According to r2SCAN+rVV10, monoclinic Tl3TmSb2Se6 [C2/m] has an n-type DOS effective mass of 0.27 mₑ, an effective density of states in the conduction band at room temperature of 3.5e+18 per cm³, an energy separation to the next conduction band of 0.80 eV, a hole effective mass mh* of 0.97 mₑ, an effective hole mass for density of states calculations of 1.2 mₑ and a NV (300 K) of 3.2e+19 per cm³. According to r2SCAN+rVV10, trigonal CsPbRhCl6 [P312] has an effective mass of conduction electrons within the a–b plane of 6.1 mₑ and an electron m* (∥ c) of 5.2 mₑ. According to r2SCAN+U, BaMnB2O5 [P21/c] has a maximum spin moment within an atomic sphere of 4.13 μ_B, a mean spin-splitting energy over the uppermost 1 eV of the occupied bands of 0.008 eV, a mean spin splitting ⟨ΔEs⟩ of the empty bands (lowest 1 eV) of 0.028 eV and a ΔE (lowest non-altermagnetic order minus lowest altermagnetic order) of 0.0 meV per magnetic atom. At the r²SCAN level, monoclinic SrIrO3 [C2/c] shows a TC of 275 K, a T_ord (mean field) of 428 K, a Curie–Weiss temperature of 428 K and a magnon bandwidth W of 626 meV. According to r²SCAN, tetragonal TiMnCo2 [P4/mmm] has an ε2^inter(3 eV) of 25 and an ε2^inter(5 eV) of 8.0. At the r²SCAN level, Sc8CoAg2 [C2/m] (remark: metallic, and in good metals electrons carry most of the heat) shows a ratio of bulk modulus to shear modulus of 2.02, a longitudinal wave velocity of 5.04 km/s, a S-wave velocity VS of 2.76 km/s, an average sound speed v_avg of 3.07 km/s, a TD of 330 K and a glass limit of κ_lat of 0.77 W m⁻¹ K⁻¹. At the r2SCAN+rVV10 level, trigonal RbAgAl2Cl8 [P-3] shows an n-type DOS effective mass of 0.47 mₑ, an effective density of states in the conduction band at room temperature of 8e+18 per cm³, an energy separation to the next conduction band of 1.69 eV, a hole effective mass mh* of 7.6 mₑ, an effective hole mass for density of states calculations of 12 mₑ and a NV (300 K) of 1.1e+21 per cm³. According to r²SCAN, orthorhombic Y3CP [Cmcm] has a number of interstitial electrons per formula unit of 0.11. Experimentally, CdI2 (phase not stated) has a refractive index of 2.7 (at 600 nm), an electronic permittivity of 4.3 (along c, infrared reflectivity) and a size of the birefringence of 0.2 (single crystal, at 650 nm, approximate, uniaxial negative). At the r2SCAN+rVV10 shifted to the HSE06 gap level, 6H-cadmium iodide [P3m1] shows a static refractive index n(0) of 2.23, an electronic dielectric constant of 4.99, a n(589 nm) of 2.34, an optical birefringence (λ → ∞) of 0.028, a double refraction for 589 nm light of 0.029 and an Abbe number Vd of 15. According to r²SCAN, tetragonal BaScGe [P4/nmm] has a μ_0M_s of 0.11 T and a P(EF) of 24 %. At the r²SCAN level, Ba4CaCu2O6(CO3) [Amm2] (remark: Its Cu is formally divalent, but has no moment here. Opposed spins weren't tried, and may lie lower and have a far wider gap, so this state and its values may be false) shows a hole eff. mass (c direction) of 3.7 mₑ, an effective mass of holes in the b direction of 3.8 mₑ and a hole eff. mass (a direction) of 19 mₑ. According to r2SCAN shifted to the HSE06 gap, monoclinic CuAl2(P2O7)2 [P2_1/c] has a static refractive index n(0) of 1.58, an electronic dielectric constant of 2.48, a n(589 nm) of 1.59, an optical birefringence (λ → ∞) of 0.041, a double refraction for 589 nm light of 0.046 and an Abbe number Vd of 64. According to r2SCAN+U, tetragonal SrEuNiO2Br2 [I4mm] has a V/N of 19.6 Å^3/atom. According to r2SCAN+rVV10, trigonal Rb3Tl2Br9 [P-3m1] has a bulk modulus K of 20 GPa. According to r²SCAN, orthorhombic ZrTa2N4 [Cmcm] has a modulus of the tantalum nuclear quadrupole coupling e²Qq/h of 146 MHz and a max. NQR freq. (Ta) of 31.2 MHz. At the r2SCAN+rVV10 level, Fr2ZrS3 [Cmcm] shows an E_above_hull of 0.0 meV atom⁻¹, a D_calc of 5.09 g/cm³ and a spin-orbit-corrected formation energy per atom of -1.741 eV/atom. According to r²SCAN, orthorhombic Au2Al [Pnnm] has a N(EF) of 0.24 per eV per atom. According to r²SCAN, monoclinic Ba2Sc2(B2O5)(BO3)2 [C2/c] has an effective mass of holes at 6° to the a-axis of 1.9 mₑ, an effective mass of holes in the b direction of 3.5 mₑ and a valence-band hole effective mass at an angle of 6° to the reciprocal axis c* of 11 mₑ. According to r²SCAN, orthorhombic HfNb2Ge [Cmcm] has a mean Bader charge on hafnium atoms of 1.36 e, a mean Bader charge on niobium atoms of 0.19 e and a mean Bader charge on germanium atoms of -1.74 e. According to r2SCAN+U, AgVO(AsO4) [P21/c] has an E(VB) − E(VB−1) in the spin channel of the valence-band maximum of 0.00 eV. At the r²SCAN level, hexagonal ErNiIn [P-62m] shows an unscreened plasma frequency of 3.75 eV, an rms band velocity at the Fermi level of 3.47 ×10⁵ m/s, a resistivity–mean free path product (ρλ) of 14.5 ×10⁻¹⁶ Ω m², a lowest Drude plasma frequency of 3.00 eV, an ωp,max of 4.92 eV and a product of resistivity and electron mean free path along the most favourable axis of 8.86 ×10⁻¹⁶ Ω m². According to r²SCAN, tetragonal Ca2Pd4AgAs3 [P-4m2] has an unscreened Drude ħω_p of 4.07 eV, a lowest principal unscreened plasma frequency of 3.86 eV, an energy of the lowest plasmon mode of 13.86 eV, a Q_LSP (−ε′/ε″) at 633 nm of 0.39, a solar energy absorption of an opaque layer of 45 % and a VLT (10 nm film) of 43 %. According to r²SCAN, Ti3V3Au2 [Pmm2] has a total magnetic moment per atom of 0.09 μB per atom. According to r²SCAN, monoclinic Cs3LaF7 [Cm] has an E_above_hull of 72 meV atom⁻¹, an atomization energy per atom of 4.29 eV/atom and a D_calc of 4.05 g/cm³.